Crystal; Method; Remark; Segregation energy, E_seg, with respect to the most stable bulk site in Mo (negative for attraction) [eV]
Al diffusion along the Σ5(310)[001] symmetric tilt GB in bcc Mo; r²SCAN; this method missed its lab check; -0.14